Calculated properties

Task: estimate the HSE12s result for a (11-20)-oriented BaMgPdAl surface (R3m) (film thickness 4.5 Å).
Answer: theoretical energy gap 0.00 eV